reaction Mo((CH3)3CN)2(N(CH3)2)2* + O* → Mo(CH3C(CH2)(CH3)N)((CH3)3CN)(N(CH3)2)2* + OH* on Mo(110) precovered with 4.6 O per nm², slab cell with a surface area of 1.75 nm²
functional: harmonic transition-state theory on rev-vdW-DF2
remark: this method missed its lab check on clean surfaces' barriers; may be too fast, as any rise to the separated fragments isn't counted
log10 of the forward rate constant in s⁻¹ (200 °C, per site at unit coverages): -6.6
log10 of the forward rate constant in s⁻¹ (300 °C, per site at unit coverages): -3.3
log10 of the forward rate constant in s⁻¹ (400 °C, per site at unit coverages): -1.0

Ga + Y system (two neutral atoms in free space), most stable electronic state found, E = 0 for the dissociated atoms
functional: scalar-relativistic r2SCAN
remark: not checked against measurements
interaction energy (0.3 Å apart): 7799.4 eV
interaction energy (0.35 Å apart): 5244.1 eV
interaction energy (0.4 Å apart): 3655.4 eV
interaction energy (0.45 Å apart): 2602.5 eV
interaction energy (0.5 Å apart): 1910.9 eV
interaction energy (0.6 Å apart): 1063.8 eV